Simulation summary

| Compound | Space group | Functional | D(E) averaged from about 0.4 eV below to about 0.4 eV above E_F [states/eV per atom] |
|---|---|---|---|
| CoPt5GeSi5 | Pm, No. 6 | r2SCAN | 0.152 |